At the LAK on r2SCAN geometries level, an O atom (neighbours Ga at 1.95 Å (which has 4 O), In at 2.12 Å (4 O), In at 2.18 Å (5 O), In at 2.41 Å (4 O); 2.93 Å from the defect) at an O vacancy (charge +1; the missing O was bonded to 2 In and 1 Ga; nearest metals In at 2.1 Å, In at 2.2 Å, Ga at 3.0 Å, In at 3.2 Å and Ga at 3.5 Å) in InGaZnO4 in the amorphous state (remark: a learned potential made the glass; it may ionize in a larger cell; this form is never the stable one in HSE06) shows a s-orbital spin population in the atom's PAW sphere of 0.015 electrons and a p-orbital spin population in the atom's PAW sphere of 0.074 electrons.